Simulation summary

Crystal, Space group, Functional, Result
InFeCsCl₆, "C2, no. 5", r2SCAN+U+rVV10, electron effective mass m_n* (density of states) 8.7 m₀; effective density of states in the conduction band at 300 K 6.4e+20 cm^-3; ΔE to next CB (same spin) 0.24 eV; spin splitting between the conduction band edges 0.15 eV; effective mass of holes 13 m₀; valence band DOS mass 11 m₀
RuRb₂Br₆, "Fm3̄m, no. 225", r2SCAN+rVV10, saturation magnetization 0.085 T
NaThO₅As, "C2/c, no. 15", r2SCAN, electron occupation of the 6d subshell per thorium atom 1.4; occupied Th 6d band centre relative to the VBM -3.09 eV; electron occupation of the 5f subshell per thorium atom 0.7; occupied Th 5f band centre relative to the VBM -1.80 eV; electron occupation of the 4s subshell per arsenic atom 0.5; occupied As 4s band centre relative to the VBM -8.65 eV
Ga₅Ru₆Ge, "Cmmm, no. 65", r2SCAN, average partial charge on ruthenium by Bader partitioning -0.54 e; average partial charge on gallium by Bader partitioning 0.58 e; average partial charge on germanium by Bader partitioning 0.37 e
VLi₅Cl₈, "Cmmm, no. 65", HSE06, calculated band-gap energy 3.08 eV
ordered MgIn₁.₇₅Ga₀.₂₅, "P1̄, no. 2", r2SCAN, hyperbolic spectral bandwidth Δ(ħω) 0.00 eV; interband ε_2 averaged over 800–2500 nm 99
PuIn₂NiO₈, "C2/m, no. 12", r2SCAN+U shifted to the HSE06 gap, index of refraction at 13° to the a-axis for a wavelength of 589 nm 2.36; refractive index at 589 nm at 18° to the c axis 2.73; index of refraction along b at a wavelength of 589 nm 3.29
Sc₂O₇Te₂, "C2/c, no. 15", r2SCAN shifted to the HSE06 gap, photon energy hν at the 1 per micron onset of direct absorption 4.97 eV; calculated onset energy in excess of the band gap E_g 0.06 eV; photon energy hν at the 10 per micron onset of direct absorption 5.05 eV; optical absorption coefficient for vertical transitions at a wavelength of 589 nm 0.00 per μm; theoretical maximum power conversion efficiency of a 0.5 μm thick solar cell from direct absorption 0.0 %
ScCsF₄, "Cmcm, no. 63", r2SCAN, zz component of the Cs electric-field-gradient tensor in its principal axis system -7.27 ×10²¹ V/m²; Cs quadrupolar asymmetry parameter η_Q 0.32; magnitude of e²qQ/h at the Cs site 0.603 MHz; maximum cesium nuclear quadrupole resonance (NQR) frequency 0.128 MHz; zz component of the Sc electric-field-gradient tensor in its principal axis system -4.61 ×10²¹ V/m²; Sc quadrupolar asymmetry parameter η_Q 0.01
AlCu₂Pt₅, "Pbam, no. 55", r2SCAN, ratio of absorption cross-section to particle volume for a small sphere suspended in water at wavelengths of 400 to 700 nm 16 μm²/μm³; ratio of absorption cross-section to particle volume for a small sphere suspended in water at wavelengths of 700 to 1350 nm 3.2 μm²/μm³
BiYLaO₂, "I4mm, no. 107", r2SCAN, Fermi-level density of states g(E_F) in the presence of SOC 0.15 per eV per atom
Ru₆TaZr₅, "Immm, no. 71", r2SCAN, unscreened intraband plasma energy 4.61 eV; lowest of the three principal unscreened plasma energies 4.49 eV; energy of the lowest-lying plasmon 12.39 eV; solar absorptance α_s (opaque) 44 %; luminous transmittance of a 10 nm thick film 21 %; hyperbolic spectral bandwidth Δ(ħω) 0.00 eV